{"formula": "amorphous oxide of Ga and Zn in the atomic ratio 1:2", "case": "metal with a share of the trapped electrons at interstitial H (charge -1; with two electrons trapped on metals)", "xc": "HSE06 on r2SCAN geometries", "remark": "such values missed their lab check; a learned potential made the glass; some sites may ionize in a larger cell; most sites include a lasting rearrangement of the glass; most sites are probably less stable than at charge +1", "mean absolute ⁶⁷Zn NQCC (C_Q) across 38 sites where that atom is Zn [MHz]": 27.1, "lower end of the range of ⁶⁷Zn C_Q magnitudes across 38 sites occupied by zinc [MHz]": 13.7, "largest absolute ⁶⁷Zn NQCC (C_Q) of 38 sites with Zn in that position [MHz]": 49.1, "1σ scatter of absolute ⁶⁷Zn C_Q values over 38 sites occupied by Zn [MHz]": 9.0, "size of the quadrupole coupling C_Q of ⁶⁷Zn, mean over the 7 sites where it's bonded to 2 O [MHz]": 42.7, "size of the quadrupole coupling C_Q of ⁶⁷Zn, mean over the 30 sites where it's bonded to 3 O [MHz]": 23.8}
{"formula": "gas-phase formation of HfHCl3 and GeH3Cl from HfCl4 and GeH4 via ligand exchange", "xc": "ωB97X-D3(BJ)", "interatomic distance R(Hf-H) of the newly created bond in the first product [angstrom]": 1.83, "BO_Mayer(Hf–H) of the new bond in product 1": 0.98, "Hirshfeld charge of Hf in the first product [e]": 0.66, "Ge-Cl bond length in the second product (bond formed by the reaction) [angstrom]": 2.15, "MBO of the newly formed Ge–Cl bond in product 2": 1.01, "Hirshfeld charge at the Ge center of the second product [e]": 0.33}
{"formula": "In-Ga-Zn oxide (amorphous, 2:3:1 metal atomic ratio)", "case": "H atom (neighbours In at 1.72 Å (which has 5 O); nearest O at 2.59 and 2.60 Å) at interstitial H (charge -1; as H on metal; nearest metals In at 1.7 Å, In at 3.0 Å, Ga at 3.1 Å, Ga at 3.3 Å and Ga at 3.6 Å)", "xc": "HSE06 on r2SCAN geometries", "remark": "such values missed their lab check, which had only other elements; a learned potential made the glass; usually not the lowest form at this charge", "²H QCC (C_Q) [MHz]": 0.061, "η_Q": 0.09}
{"formula": "amorphous GeSe2 network", "case": "reaction Ge-Se + NH3 → Ge-NH2 + H-Se of one molecule with one Ge-Se bond, representative scissile bond of 2.4 Å, attacked Ge center 4-fold coordinated by Se, departing Se 2-fold by Ge with a bond angle of 101°", "xc": "r2SCAN+rVV10", "remark": "not checked against measurements; a learned potential made the glass", "energy of the molecular precursor state relative to the gas-phase molecule plus the empty glass [eV]": 0.37}
{"formula": "O_i near the a-HfO2/a-Al2O3 interface", "case": "0.9 Å into the amorphous HfO2 from interface 1, bonded to 1 Hf + 1 O at charge +2, bonded to 2 Al + 1 Hf at charge -2", "xc": "HSE", "remark": "one site in one model; includes a wider rearrangement of the stack; not converged with the cell's size; its depth differs with its charge; this method missed its lab check", "E_t − E_v (0/-2), a-HfO2 [eV]": 1.65, "thermodynamic transition level (0/-2), energy below the conduction band minimum of amorphous HfO2 [eV]": 3.91, "E_t − E_v (0/-2), a-Al2O3 [eV]": 1.80, "thermodynamic transition level (0/-2), energy below the conduction band minimum of amorphous Al2O3 [eV]": 3.63}
{"formula": "(0001)-oriented β-Si3N4 with surface concentrations of 6.0 × 10¹⁴ NH2/cm² and 6.0 × 10¹⁴ NH/cm²", "case": "O atom (in C2CoNO3; bonded to N) of the adsorbed product of the step Co(CO)3(NO) → Co(CO)2(NO)* + CO, areal coverage of 0.67 per square nanometer", "xc": "HSE06 ΔSCF on r2SCAN+rVV10 geometries", "remark": "its lab check passed, but had no case like this; the product may have lower forms; less sure, as electrons probably drifted into a level that the hole pulls down", "E_B(O 1s) (adsorbate-free surface E_vac = 0, calibrated to one experimental line) [eV]": 536.78}
{"formula": "low-density amorphous InGaZnO4 (4.75 g/cm³)", "case": "O atom (neighbours Zn at 1.92 Å (which has 4 O), In at 2.12 Å (4 O), In at 2.31 Å (4 O), In at 2.32 Å (6 O); 3.49 Å from the defect) at an O vacancy holding one H (charge 0; as H on metal; the missing O was bonded to 3 In; nearest metals In at 2.3 Å, In at 2.3 Å, In at 3.0 Å, Zn at 3.2 Å and Ga at 3.2 Å)", "xc": "HSE06 on r2SCAN geometries", "remark": "a learned potential made the glass; this form is never the stable one in HSE06", "local s spin magnetization inside the PAW sphere [electrons]": 0.013, "l = 1 projected spin population in the atom's PAW augmentation sphere [electrons]": 0.084}
{"formula": "A-lanthanum oxide", "case": "Zr(La)–Hf(La) pair, charge 0, on the O site with 4 La at 2.37 to 2.45 Å, atom: Zr with 5 O at 2.08 to 2.18 Å, part of the defect", "xc": "PBEsol ΔSCF on r2SCAN geometries", "remark": "such values missed their lab check, which had only other elements", "Zr 3d XPS chemical shift vs. Zr on the La site (q = +1) [eV]": -1.39}
{"formula": "SiH4* → SiH3* + H* on a CoSi(100) slab (Co/Si-terminated) with a preadsorbed EtCp coverage of 1.9 nm⁻²", "case": "simulation cell of 1.56 nm² in the surface plane", "xc": "optB88-vdW//rev-vdW-DF2", "remark": "not checked against measurements; it may split as it lands", "energy change of the surface reaction, each species adsorbed on its own [eV]": -0.20}
{"formula": "slab model of the antipolar orthorhombic Pbca Hf0.5Zr0.5O2 (001) surface (free-standing, 6 cation layers)", "case": "indexed on a 10.0 × 5.2 × 5.1 Å cell, Hf and Zr in alternate planes, bare, doped with 1 Ge for Hf per 53 Å² cell, dopants in the middle layers", "xc": "one-shot HSE06 on r2SCAN+rVV10 orbitals and geometries", "remark": "not checked against measurements", "Ge dopant formation energy with rutile GeO2 as source and monoclinic HfO2 as sink [eV per Ge]": 1.078}
{"formula": "Si(100)-(2×1), with one OH and one H on each dimer, and every OH on the same side of the row", "case": "C atom (in a molecule with no bond to the surface; bonded to H, C and N; C-C 1.37 Å, C-N 1.38 Å) of intact adsorbed imidazole, coverage 0.85 per nm²", "xc": "r2SCAN ΔSCF on r2SCAN+rVV10 geometries", "remark": "not checked against measurements; the surface is metastable, as it has a lower form", "core-level C 1s binding-energy shift (relative to C bonded to H, C and N in gaseous imidazole, 1.37 and 1.37 Å from its heavy neighbours) [eV]": -0.16, "initial-state part of the C 1s shift (relative to C bonded to H, C and N in gaseous imidazole, 1.37 and 1.37 Å from its heavy neighbours) [eV]": 1.14, "final-state (screening) part of the C 1s shift (relative to C bonded to H, C and N in gaseous imidazole, 1.37 and 1.37 Å from its heavy neighbours) [eV]": -1.30}
{"formula": "gaseous SnCl2(NMe2)", "case": "name: dichloro(dimethylamido)tin", "xc": "G0W0@ωB97X-D3(BJ)//ωB97X-D3(BJ)", "remark": "not checked against measurements", "binding energy of occupied level 19, counted from the highest, with levels of like energy grouped [eV]": 17.5, "binding energy of occupied level 20, counted from the highest, with levels of like energy grouped [eV]": 21.0, "binding energy of occupied level 21, counted from the highest, with levels of like energy grouped [eV]": 21.6, "binding energy of occupied level 22, counted from the highest, with levels of like energy grouped [eV]": 23.8, "binding energy of occupied level 23, counted from the highest, with levels of like energy grouped [eV]": 23.8, "binding energy of occupied level 24, counted from the highest, with levels of like energy grouped [eV]": 23.9}
{"formula": "hydroxylated α-Al2O3(0001) surface with 15.3 bridging OH groups per nm²", "case": "band of the antisymmetric C-H stretch of CH3 bonded to Si (the lower in wavenumber of 2 such; 2 modes per cell) at the reacting site after the step O-H* + O-SiMe2(NMe2)* → (O)2SiMe2* + HNMe2 (earlier: SiMe2(NMe2)2 binds at O-H and loses NMe2 as HNMe2), lateral cell size 1.4 nm²", "xc": "GGA-PBEsol", "remark": "not checked against measurements; the product may have lower forms; rough, from few k-points", "infrared band strength per cell, summed over the two in-plane axes [km/mol]": 30}
{"formula": "O at a subsurface interstitial site of Al-terminated RuAl(100)", "case": "oxygen overlayer of 5.6 atoms/nm² (4 per cell), most loosely bound atom at its most stable interstitial site 2.15–4.3 Å deep, others left adsorbed", "xc": "RPBE on rescaled rev-vdW-DF2 geometries", "remark": "the same calculation in rev-vdW-DF2 missed its lab check on pure metals", "energy relative to adsorbed O [eV]": 2.74}
{"formula": "amorphous In-Ga-Zn oxide (In:Ga:Zn = 2:1:3)", "case": "O atom (neighbours Zn at 1.91 Å (which has 4 O), Zn at 1.93 Å (4 O), Zn at 1.96 Å (4 O); 3.11 Å from the defect) at an O vacancy (charge +2; the missing O was bonded to 2 In and 2 Zn; nearest metals Zn at 1.8 Å, In at 2.6 Å, Zn at 2.6 Å, In at 2.7 Å and In at 3.4 Å), 1 eV broadening, energy scale calibrated to ZnO's measured peak", "xc": "r2SCAN with half a core hole", "remark": "not checked against measurements; a learned potential made the glass; includes a lasting rearrangement of the glass", "X-ray absorption cross-section σ at O K-edge peak 1 of 3 [Mb]": 0.76, "σ_peak (O K-edge, 2nd of 3 peaks) [Mb]": 1.00, "O K-edge NEXAFS cross section at the 3rd of 3 maxima [Mb]": 0.51}
{"formula": "8-formula-unit BaZrO3 perovskite supercell with 4 Hf substituted for Zr", "case": "single SQS cell clamped at its stress-free shape and volume, P2/m space group, pseudocubic setting with a ≤ b ≤ c, one domain, T = 0 K", "xc": "GGA-PBEsol", "remark": "not checked against measurements; its symmetry isn't settled", "ε_r along b between E = −1 and +1 MV/cm": 49.2, "P_ind along b at 1 MV/cm [μC/cm2]": 4.27, "energy storage density at 1 MV/cm along b [J/cm³]": 2.13}
{"formula": "NbSi2", "sg": "P6222", "case": "O migration by the interstitial mechanism, in the fastest direction, within the (001) plane", "xc": "r2SCAN+rVV10 + harmonic transition-state theory on rescaled r2SCAN geometries and vibrations", "remark": "not checked against measurements; reaching this path from the most stable site may cost more", "log10 of the diffusion coefficient in m²/s at 100 °C": -14.4, "log10 of the diffusion coefficient in m²/s at 400 °C": -11.1, "log10 of the diffusion coefficient in m²/s at 800 °C": -9.5, "Arrhenius activation energy E_a of diffusion at 400 °C [eV]": 0.56, "log10 of the diffusion pre-exponential factor D_0 (m²/s) at 400 °C": -6.9}
{"formula": "H interstitial in amorphous In-Ga-O (In:Ga = 1:1)", "case": "realization no. 4 of the 180-atom cell", "xc": "HISS + transition-state theory with r2SCAN prefactors", "remark": "a learned potential made the glass; the activation energy is too high, to judge by measurements", "log10 of the defect diffusion coefficient in cm²/s at 100 °C, with the Fermi level at the CBM and trapping at charge -1": -19.6, "log10 of the defect diffusion coefficient in cm²/s at 200 °C, with the Fermi level at the CBM and trapping at charge -1": -15.8, "log10 of the defect diffusion coefficient in cm²/s at 300 °C, with the Fermi level at the CBM and trapping at charge -1": -13.3, "log10 of the defect diffusion coefficient in cm²/s at 400 °C, with the Fermi level at the CBM and trapping at charge -1": -11.5}
{"formula": "perovskite-type BaTiO3 in which lanthanum replaces 2 of the barium atoms and gallium replaces 2 of the titanium atoms in 8 formula units", "case": "single SQS, zero stress, space group Cm, pseudocubic a ≤ b ≤ c", "xc": "PBEsol on r2SCAN+rVV10 geometries", "remark": "this method missed its lab check", "electronic contribution to the permittivity along a": 6.01, "optical dielectric constant along the b axis": 5.90, "ε_∞ along c": 5.90}
{"formula": "In-Ga-Zn oxide (amorphous, 2:2:1 metal atomic ratio)", "case": "O atom (bonded to 2 In and 1 Ga; 3.46 Å from the defect) at interstitial H (charge -1; as a hydroxyl; nearest metals In at 2.6 Å, Ga at 2.7 Å, In at 2.8 Å, Ga at 2.8 Å and In at 2.8 Å)", "xc": "r²SCAN", "remark": "such values missed their lab check; a learned potential made the glass; metals trap two of the electrons, and in HSE06 such forms are almost never as stable as charge +1; includes a lasting rearrangement of the glass", "¹⁷O quadrupole coupling constant (C_Q) [MHz]": 5.43, "η_Q": 0.42}
{"formula": "Y/F co-substituted polar orthorhombic Hf0.5Zr0.5O2, Y at 3.12% of the cation sublattice and F at 1.56% of the anion sublattice", "case": "σ = 0, Zr16Hf15YO63F SQS (one configuration), monodomain, direction 1 = longest axis, direction 3 = +P defined from the fluorite structure", "xc": "r²SCAN", "remark": "not checked against measurements", "elastic constant C44 [GPa]": 90, "elastic constant C55 [GPa]": 86, "elastic constant C66 [GPa]": 125}
{"formula": "bare monoclinic HfO2(-111)", "case": "band of the C-H stretch of CH3 bonded to N (the higher in wavenumber of 2 such; one mode per cell) at the reacting site after the step SiMe2(NMe2)2 → SiMe2(NMe2)* + NMe2*, 1.3 nm² cell", "xc": "r2SCAN+rVV10", "remark": "not checked against measurements; the product may have lower forms", "absolute IR intensity A per cell (E-field perpendicular to the surface) [km/mol]": 0.4}
{"formula": "intermediate of OH⁻-mediated Si-N bond scission in SiF3-N(SiH3)2 (silicon nitride cluster model) in aqueous solution", "case": "1 further explicit water, etchant at 1 mol/L, associative path; at this point: adduct", "xc": "ωB97M-V/SMD//B3LYP-D4", "Si-N Wiberg bond order (bond to the leaving group)": 0.71, "partial charge on the central Si from IAO population analysis [e]": 1.95, "IAO partial charge of the leaving nitrogen atom [e]": -1.33, "Wiberg bond index of the newly formed Si–O bond": 0.68}
{"formula": "reaction RhCl(CO)2* → RhCl(CO)* + CO* on Al/Rh-terminated RhAl(110) precovered with 4.0 C2H5 per nm²", "case": "simulation cell of 1.01 nm² in the surface plane", "xc": "harmonic transition-state theory on r2SCAN+rVV10//rev-vdW-DF2", "remark": "the same calculation in rev-vdW-DF2 missed its lab check on clean surfaces' barriers; may be too fast, as any rise to the separated fragments isn't counted", "log10(k_1/s⁻¹), forward step, T = 200 °C": 10.0, "log10(k_1/s⁻¹), forward step, T = 300 °C": 10.5, "log10(k_1/s⁻¹), forward step, T = 400 °C": 10.8, "log₁₀ of the reaction probability per gas-surface collision at 300 °C, without blocking by the layer": 0.0}
{"formula": "amorphous In-Zn oxide (In:Zn = 1:1)", "case": "O atom (bonded to 2 In and 2 Zn; 3.29 Å from the defect) at interstitial H (charge -1; as H on metal; nearest metals Zn at 1.6 Å, Zn at 1.7 Å, In at 3.3 Å, Zn at 3.5 Å and In at 3.6 Å)", "xc": "r²SCAN", "remark": "such values missed their lab check; a learned potential made the glass; usually not the lowest form at this charge", "¹⁷O quadrupole coupling constant (C_Q) [MHz]": 2.93, "η_Q": 0.46}
{"formula": "α-cristobalite SiO2(101) with 4.9 single silanols per nm²", "case": "reaction O-Zr(NMe2)2(OH)* + H2O → O-Zr(NMe2)(OH)2* + HNMe2 (co-reactant's ligand exchange; following O-H* + Zr(NMe2)4 → O-Zr(NMe2)3* + HNMe2 and then O-Zr(NMe2)3* + H2O → O-Zr(NMe2)2(OH)* + HNMe2; the grafted Zr is bonded to one O and one OH of the surface), 1.63 nm² cell", "xc": "transition-state theory on r2SCAN+rVV10", "remark": "this method missed its lab check on barriers; a barrierless path may exist; a lower path may exist", "log10 of the first-order rate constant in s⁻¹ for barrier crossing from the adsorbed state at 100 °C": 8.7, "log10 of the first-order rate constant in s⁻¹ for barrier crossing from the adsorbed state at 200 °C": 9.6, "log10 of the first-order rate constant in s⁻¹ for barrier crossing from the adsorbed state at 300 °C": 10.2, "log10 of the first-order rate constant in s⁻¹ for barrier crossing from the adsorbed state at 400 °C": 10.6}
{"formula": "*N2H4 → *NH2NH + *H on CO*-precovered Ru(0001), 9.8 CO* nm⁻²", "case": "simulation cell of 1.02 nm² in the surface plane", "xc": "r2SCAN+rVV10//rev-vdW-DF2", "remark": "not checked against measurements", "energy change of the surface reaction, each species adsorbed on its own [eV]": -0.47}
{"formula": "fluorine-passivated Si0.5Ge0.5(100)-2×1 surface with a single F bonded to every dimer atom", "case": "etch step F2(g) → F (on a further Si and a further Ge) + F (on a further Si), with the surface's Si-Ge parted (the first reaction of F2 near the Si-Ge dimer bond of (*GeF)(*Si)2SiF), near the site: one Ge that starts bonded to F at 1.75, Si at 2.40, Si at 2.47 and Ge at 2.44 Å, 1.22 nm² cell", "xc": "r2SCAN+rVV10", "remark": "one random arrangement of the alloy; so low a frequency is only rough", "ν_imag(TS) (lower bound) [cm⁻¹]": 160}
{"formula": "reactant complex (RC) for the ligand-exchange reaction MoO(CH3)3Cl + Al(CH3)3 → MoO(CH3)4 + Al(CH3)2Cl in the gas phase", "case": "singlet state", "xc": "ωB97X-D3(BJ)", "molar entropy at 298 K and 1 bar referenced to the isolated reactants [J/(mol K)]": -176.1, "O···Al separation in the additional bonding contact between the reactants [angstrom]": 2.03, "MBO(O–Al) for the additional bond between reactants 1 and 2": 0.33, "sum of Hirshfeld charges on the atoms of the first reactant [e]": 0.27}
{"formula": "O vacancy with added 2 F near the interface of SiO2 on Si0.75Ge0.25(001) strained to Si", "case": "0.3 Å from interface 1 on the Si0.75Ge0.25 side", "xc": "HSE", "remark": "one site in one model; includes a wider rearrangement of the stack; not checked against measurements", "energy required to remove 2 F as free atoms, with the charge staying at 0 [eV]": 9.72, "E_b(2 F), free-atom reference, positive if bound, E_F at E_V(Si0.75Ge0.25) [eV]": 9.72, "energy released on binding 2 free F atoms, E_F at mid-gap of Si0.75Ge0.25 [eV]": 9.72, "E_b relative to 2 isolated F atoms (E_b > 0 if bound), E_F at the conduction band minimum of Si0.75Ge0.25 [eV]": 9.72}
{"formula": "gaseous Ge(SiH3)2", "case": "name: bis(silyl)germanium", "xc": "binary-encounter-Bethe (BEB) theory on G0W0 levels//ωB97X-D3(BJ)", "remark": "not checked against measurements", "Maxwellian electron-impact ionization rate coefficient at T_e = 2 eV [m³/s]": 8.2e-16, "Maxwellian electron-impact ionization rate coefficient at T_e = 3 eV [m³/s]": 5.5e-15, "Maxwellian electron-impact ionization rate coefficient at T_e = 5 eV [m³/s]": 3e-14, "Maxwellian electron-impact ionization rate coefficient at T_e = 10 eV [m³/s]": 1.3e-13}
{"formula": "amorphous oxide of In and Ga in the atomic ratio 1:2", "case": "O atom (bonded to 3 Ga; 3.11 Å from the defect) at an O vacancy (charge +2; the missing O was bonded to 3 Ga; nearest metals Ga at 2.2 Å, Ga at 2.6 Å, Ga at 2.6 Å, Ga at 3.1 Å and Ga at 3.2 Å)", "xc": "r²SCAN", "remark": "such values missed their lab check; a learned potential made the glass; includes a lasting rearrangement of the glass; the sign means little, as η is near 1", "¹⁷O quadrupole coupling constant (C_Q) [MHz]": 5.49, "η_Q": 0.97}